low quartz (SiO2), (S_O–F_i) defect complex, charge 0, spin 1/2, about C1 symmetry, nucleus: S with 1 Si at 2.09 Å, part of the defect and with the most spin by hybrid DFT (HSE06) (remark: the isotropic part lacks core polarization) → isotropic hyperfine parameter a for ³³S 15.7 MHz, ³³S anisotropic hf interaction constant b (A_parallel = a_iso + 2b) 83.3 MHz
clean Si(100)-p(2×2) buckled-dimer surface after addition of 1.7 HCl per nm², recoil ejection of H from the surface, kick along the outward normal to the H atom, which has 1 H-Si bond to the surface and lies 0.51 Å below the highest atom, 1.18 nm² cell at 0 K by HSE06 on r²SCAN geometries (remark: the same calculation in r2SCAN missed its lab check on differences between elements' cohesive energies) → unrelaxed binding energy of H (cost of removal as a neutral atom, all atoms fixed) 3.49 eV
interfacial Co in the Cu(111)/Al2O3(0001) coincidence interface (alpha polymorph of Al2O3, O-terminated), one solute atom per 0.72 nm², matched at 13:4 surface cells, rotated by 13.9°, Al2O3 strained by -4.2% and -4.2% by RPBE (remark: not checked against measurements; an idealized interface, with no sites tried inside the Al2O3; the host has moments that may be an artifact) → solute segregation energy to the lowest-energy site from a substitutional site in bulk Cu (negative if bound) -1.20 eV
reaction Rh(hfac)(CO)2* → Rh(CO)2* + hfac* on Rh(111) precovered with 4.5 C2H5 per nm², 1.57 nm² cell, hfac: hexafluoroacetylacetonate by RPBE//rev-vdW-DF2 → saddle-point energy with respect to the gaseous reactant 4.03 eV, ΔEa,app (covered − clean), with gas-phase reference states 3.55 eV
borophosphosilicate glass with three B and two P to 14 Si (modelled as Si28B6P4O75), reaction P-O + HBr → P-Br + H-O of one molecule with one P-O bond, at one 1.56 Å bond picked as typical, with the attacked P bonded to 4 O, and the leaving O to 1 P and 1 Si at an angle of 143° to the bond by r²SCAN+rVV10 (remark: this method missed its lab check on reaction energies; the glass is a bond-switching model; other bonds change too; includes a lasting rearrangement of the glass) → product-state energy with the free molecule plus empty glass as the zero of energy (negative = more stable) 1.05 eV
CH2CCH* → CH2* + CHC* on Al-terminated NiAl(100) by rev-vdW-DF2 (remark: this method missed its lab check) → energy barrier for the surface reaction from the adsorbed initial state 1.89 eV
loss of cyclo[C(CHCH3)CHCHCHCH] from adsorbed Ir(cyclo[C(CHCH3)CHCHCHCH]), leaving adsorbed Ir and adsorbed cyclo[C(CHCH3)CHCHCHCH], on iridium(111) covered beforehand with 3.9 N per nm², 1.03 nm² cell by harmonic transition-state theory on rev-vdW-DF2 (remark: this method missed its lab check on clean surfaces' barriers; DFT didn't follow the whole path) → log10 of the forward rate coefficient in s⁻¹ at 200 °C -12.2, log10 of the forward rate coefficient in s⁻¹ at 300 °C -7.9, log10 of the forward rate coefficient in s⁻¹ at 400 °C -4.8, log₁₀(k_−1/s⁻¹), reverse step, per site with θ = 1 for each reacting adsorbate, T = 300 °C -4.0
gas-phase reaction SiCl(CH3)3 + HBr → SiBrCl(CH3)2 + CH4 by transition-state theory with Eckart tunneling on PBE0-D3(BJ)//ωB97X-D3(BJ) (remark: the same calculation in ωB97M-V missed its lab check on rates) → log10(k∞/cm³ molecule⁻¹ s⁻¹) at 100 °C -31.9, log10(k∞/cm³ molecule⁻¹ s⁻¹) at 200 °C -28.0, log10(k∞/cm³ molecule⁻¹ s⁻¹) at 300 °C -25.4, log10(k∞/cm³ molecule⁻¹ s⁻¹) at 400 °C -23.6
interstitial H inside the layer of free-standing monolayer GaS by rev-vdW-DF2 (remark: not checked against measurements) → binding energy of the free neutral atom to the sheet (positive if bound) 0.83 eV
hydroxylated hexagonal La2O3(0001) with a surface OH concentration of 10.0 × 10¹⁴ cm⁻², adsorbed product of the step O-H* + Hf(NEtMe)4 → O-Hf(NEtMe)3* + HNEtMe, coverage 0.83 per nm² by r²SCAN on r²SCAN+rVV10 geometries (remark: one of several forms of this termination; the surface is metastable, as it has a lower form; the product may have lower forms) → vacuum level with the adsorbate relative to that of the adsorbate-free surface 0.55 eV
4H-SiC, (N_C–N_i) defect complex, on the quasi-cubic site of C, net spin 0 μB at charge +2 and 1 μB at charge +1 by DD-r²SCAN + one-dimensional multiphonon theory with HSE06 coupling (remark: the pair isn't bound at some charges; such values missed their lab check badly, and real capture can be far faster) → hole-capture cross section of the +1 charge state at 300 K, direct multiphonon process 6.4e-18 cm²
zinc-blende GaAs, (Mg_Ga–V_As) defect complex, charge -2, atom: Ga with 3 As at 2.51 to 2.63 Å and 1 Mg at 2.89 Å, 2.0 Å from the defect by DFT (r2SCAN) → Ga Bader charge q (ground state) 0.09 e, defect-induced change in the Bader charge on gallium -0.58 e
Hf-site Ge near the a-HfO2/a-InGaZn4O7 interface, 1.1 Å into the amorphous HfO2 from interface 1, at a site bonded to 5 O by hybrid DFT (HSE06) (remark: one site in one model; shallow levels aren't counted; includes a wider rearrangement of the stack) → q(EF = E_VBM), a-InGaZn4O7 2 e, stable charge state at the CBM of amorphous InGaZn4O7 0.00 e
amorphous InGaZnO4 (cooled at 270 K/ps), O atom (bonded to 2 In and 1 Ga; 3.28 Å from the defect) at an O vacancy with one H 4.0 Å away (charge -1; as H on metal; the missing O was bonded to 2 In and 1 Ga; the metals nearest to the vacant site are Zn at 1.7 Å, In at 2.0 Å, In at 2.5 Å, Zn at 3.0 Å and Ga at 3.5 Å) by HSE06 on r²SCAN geometries (remark: such values missed their lab check; a learned potential made the glass; it may ionize in a larger cell; metals trap two of the electrons, and in HSE06 such forms are almost never as stable as charge +1) → ¹⁷O quadrupolar coupling constant C_Q 5.94 MHz
t-HfO2 (001) slab in vacuum (P42/nmc, 6 cation layers), indexed on a 3.6 × 3.6 × 5.2 Å cell, at +3% biaxial strain, bare by one-shot HSE06 on r²SCAN+rVV10 orbitals and geometries (remark: not checked against measurements; it may have no barrier to the lower form; only metastable) → surface energy per unit area (mean of both faces, relative to the equally strained crystal) 1.00 J m⁻², relative energy (unstrained monoclinic P21/c bulk taken as zero) 546.4 meV per cation
amorphous Ga-Zn oxide (Ga:Zn = 1:1), O atom (neighbours Ga at 1.89 Å (which has 3 O), Zn at 1.92 Å (4 O), Zn at 2.05 Å (4 O), Ga at 2.29 Å (5 O); 2.84 Å from the defect) at an O vacancy holding one H (charge 0; as H on metal; the missing O was bonded to 3 Ga; nearest metals Ga at 1.9 Å, Ga at 2.0 Å, Ga at 2.4 Å, Zn at 2.9 Å and Zn at 3.4 Å) by DFT (r2SCAN) (remark: a learned potential made the glass; it may ionize in a larger cell; this form is never the stable one in HSE06) → Ns↑ − Ns↓ in the atom's PAW sphere 0.005 electrons, p-orbital spin population in the atom's PAW sphere 0.033 electrons
SiH2Cl2 + CH3CH2OH → SiH2ClOCH2CH3 + HCl protolysis transition state in the gas phase, singlet path by ωB97X-D3(BJ) → r_Si–Cl (breaking bond) 2.62 Å, order of the breaking silicon-chlorine bond from Mayer analysis 0.46, r_H–O (breaking bond) 1.08 Å, order of the breaking hydrogen-oxygen bond from Mayer analysis 0.62, forming Si–O bond length 1.76 Å, MBO of the forming Si–O bond 0.80
the aqueous oxidation of the Si-H bond of Si(SiH3)(OH)2-H (a cluster model of silicon) by H2O2 with HF, 3 further explicit waters, etchant at 1 mol/L, its parts already together, multistep oxidation by LC-ωPBE-D3(BJ)/SMD//B3LYP-D4 (remark: this method missed its lab check) → Gibbs free energy of association of the separated reactants into the reactant complex at 25 °C 15.0 kJ mol⁻¹, Gibbs energy change at 25 °C on going from the separated reactants to transition state 1 (Si-O formation accompanied by 2 H transfers) 67.2 kJ mol⁻¹, Gibbs free energy of the intermediate (adduct) relative to the separated reactants at 25 °C 65.0 kJ mol⁻¹, Gibbs energy of TS II relative to the separated reactants, H–O bond formation, Si–H bond cleavage, O–O bond cleavage and 2 H transfers, 25 °C 131.5 kJ mol⁻¹, relative free energy of the product complex (PC) at 25 °C, with the sum of the isolated reactants set to zero -458.9 kJ mol⁻¹
gas-phase dissociative ionization e⁻ + Sb(NHMe)3 → Sb(NHMe)2 + NHMe⁺ (rearranged) + 2 e⁻ by CCSD(T)//ωB97X-D3(BJ) (remark: not checked against measurements) → thermochemical onset at 0 K 8.63 eV
gas-phase dissociative electron attachment e⁻ + Cu(nacnac)(SMe2) → Cu(SMe2)⁻ (as loosely held pieces) + nacnac, nacnac: N,N'-dimethyl-2,4-pentanediiminato by ωB97M-V//ωB97X-D3(BJ) (remark: not checked against measurements; a ground state's spin is unsure) → thermochemical onset at 0 K 3.10 eV
Hf(NMe2)4 adsorbed on Ge(100)-(2×1), with one SH and one H on each dimer, and every SH on the same side of the row, coverage 0.78 per nm², intact by r²SCAN+rVV10 (remark: at best metastable, as a reacted form is lower in r2SCAN+rVV10) → distortion energy of the surface on adsorption 0.02 eV, deformation energy of the adsorbate 0.03 eV, interaction energy between the deformed adsorbate and the deformed surface -0.82 eV, nonlocal dispersion component of E_ads -0.57 eV
near-interface Si dangling bond backed by three Si, Al2O3 on Si(001), 0.9 Å into the Si from interface 1, the upper (001) face of Si against Al2O3, total charge +1, reaction: Si-H → bare Si + H in a nearby bond by DFT (r2SCAN) (remark: one path at one site in one model; the products have a lower arrangement; the same calculation in HSE06 missed its lab check) → barrier height for the reverse reaction 0.41 eV
gas-phase ligand-exchange reaction ScHCl2 + AlH3 → ScH2Cl + AlH2Cl by ωB97X-D3(BJ) → molar reaction entropy ΔrS at T = 298 K and p = 1 bar 11.1 J/(mol K), change in zero-point energy on reaction -1.4 kJ mol⁻¹
reaction Br2 + Cd(OH)(TeH)(H2O)2 → TeHBr + CdBr(OH)(H2O)2 in aqueous solution, undissociated molecules at 1 mol/L in pure water, no explicit solvent by ωB97M-V/C-PCM//B3LYP-D4 (remark: checked against only a few measurements) → Gibbs free energy of reaction at 25 °C -140.0 kJ mol⁻¹